According to MACE-MPA-0 (machine-learned potential), VMo2Si6 [Fmmm] (+3% biaxial strain in the (100) plane) has a strain energy per atom of 37.93 meV/atom and an average in-plane stress (σ<sub>xx</sub> + σ<sub>yy</sub>)/2 (tensile > 0) of 14.29 GPa.

At the SevenNet-0 (machine-learned potential) level, CdZnSSe [P3m1] shows an average volume per atom of 24.9 Å^3/atom.

According to PBE, wurtzite ZnSe [P63mc] (+0.8% uniaxial strain along [0001]) has a lattice parameter along the a axis of 4.043 angstrom, a c lattice constant of 6.705 angstrom, a mass density of 5.051 g/cc, an average nearest-neighbor distance of 2.485 angstrom, a shortest Zn–neighbor distance in the first coordination shell of 2.485 angstrom and a d<sub>max</sub> from Zn to its first coordination shell of 2.500 angstrom. When unstrained ZnSe (wurtzite, P63mc) is measured, a = 4.01, c = 6.54 Å and the density is 5.266 g/cm³.

According to GFN1-xTB (tight binding), Si<sub>5</sub>GeN<sub>8</sub> [Pm] has an average volume per atom of 11.6 Å^3/atom.